At the PBE level, Tl2BiSbTe4 (C2/m) (-0.75% uniaxial strain along [100]) shows a mean atomic volume of 35.1 Å^3/atom.